Computed values

With harmonic transition-state theory on RPBE//rev-vdW-DF2, we obtain for *CH2CCHC(CH2)O + *O → *CH2C(O)CHCCH + *OH on Mo(110) a log10 of the backward rate constant in s⁻¹ (300 °C, per site at unit coverages) of 5.8. Calculations on the reaction SiH3Cl* → SiH2Cl* + H* on Si-terminated tetragonal WSi2(112) with harmonic transition-state theory on RPBE//rev-vdW-DF2 (remark: the saddle is mainly another motion than the bond's breaking) yield a log10 of the backward rate constant in s⁻¹ (300 °C, per site at unit coverages) of -0.3 and a log10 of the reaction probability per collision from the gas (300 °C) of -7.3. Calculations on the reaction Ru(Me-amd)2(CO)* → Ru(Me-amd)(CO)* + Me-amd* on Ru(10-11) (Me-amd: N,N'-dimethylacetamidinate) with harmonic transition-state theory on rev-vdW-DF2 (remark: this method missed its lab check on barriers; close to its periodic image, so may depend on the cell's size) yield a log10 of the backward rate constant in s⁻¹ (300 °C, per site at unit coverages) of 3.4. Calculations on C2H6(ads) → C2H5(ads) + H(ads) on Al-terminated γ-TiAl(110) with harmonic transition-state theory on r2SCAN+rVV10//rev-vdW-DF2 (remark: the same calculation in rev-vdW-DF2 missed its lab check on barriers; a lower minimum than the products' lies just after the saddle; the slab's lower magnetic state isn't used) yield a log10 of the backward rate constant in s⁻¹ (300 °C, per site at unit coverages) of 1.7. With harmonic transition-state theory on rev-vdW-DF2, we obtain for the dissociation of adsorbed BN into adsorbed B and N on Si-terminated NiSi2(111) (remark: this method missed its lab check on barriers; the surface itself rearranges; a lower minimum than the products' lies just after the saddle) a log10 of the backward rate constant in s⁻¹ (300 °C, per site at unit coverages) of 11.0. Calculations on the reaction Mo((CH3)3CN)* → Mo* + (CH3)3CN* on Mo/N-terminated β-Mo2N(001) with harmonic transition-state theory on RPBE//rev-vdW-DF2 (remark: the barrier may be too low, as DFT didn't follow the whole path) yield a log10 of the backward rate constant in s⁻¹ (300 °C, per site at unit coverages) of 9.9. Calculations on the decomposition of adsorbed SiIN(C(CH3)(NCH3))(CH3) to adsorbed Me-amd and SiI on Si-terminated IrSi(011) (lattice parameters b < a < c) (Me-amd: N,N'-dimethylacetamidinate) with harmonic transition-state theory on optB88-vdW//rev-vdW-DF2 (remark: the same calculation in rev-vdW-DF2 missed its lab check on barriers; an adsorbate has partly split) yield a log10 of the backward rate constant in s⁻¹ (300 °C, per site at unit coverages) of 10.5. Calculations on AlH(CH3)Cl(a) → AlH(CH3)(a) + Cl(a) on RhAl(110)-Al/Rh with harmonic transition-state theory on RPBE//rev-vdW-DF2 (remark: a bond is so stretched that an adsorbate may be little more than its pieces) yield a log10 of the backward rate constant in s⁻¹ (300 °C, per site at unit coverages) of 12.0. Calculations on the reaction Ir(C2H4)2(acac)* → Ir(C2H4)2* + acac* on Ir(111) (acac: acetylacetonate) with harmonic transition-state theory on RPBE//rev-vdW-DF2 (remark: it probably has a faster way to split; DFT didn't follow the whole path) yield a log10 of the backward rate constant in s⁻¹ (300 °C, per site at unit coverages) of 2.6 and a log10 of the reaction probability per collision from the gas (300 °C) of -12.5. With harmonic transition-state theory on r2SCAN+rVV10//rev-vdW-DF2, we obtain for the reaction Mo(N(CH3)2)4* + H* → Mo(N(CH3)2)3* + HN(CH3)2* on Si-terminated Mo3Si(110) (remark: the same calculation in rev-vdW-DF2 missed its lab check on barriers; the program warned about an electronic state; only an estimate, as no saddle converged) a log10 of the backward rate constant in s⁻¹ (300 °C, per site at unit coverages) of -19.5. Calculations on the reaction Al(CH3CH(CH2)CH3)2* + TaI5* → Al(CH3CH(CH2)CH3)2I* + TaI4* on Al-terminated Al3Ta(110) with harmonic transition-state theory on optB88-vdW//rev-vdW-DF2 (remark: the same calculation in rev-vdW-DF2 missed its lab check on barriers; close to its periodic image, so may depend on the cell's size) yield a log10 of the backward rate constant in s⁻¹ (300 °C, per site at unit coverages) of 1.8. Calculations on the decomposition of adsorbed BC to B and C adatoms on the Al-terminated (110) face of Al3Ti with harmonic transition-state theory on optB88-vdW//rev-vdW-DF2 (remark: the same calculation in rev-vdW-DF2 missed its lab check on barriers; the surface itself rearranges; the saddle has no imaginary mode on a rigid slab) yield a log10 of the backward rate constant in s⁻¹ (300 °C, per site at unit coverages) of 10.0.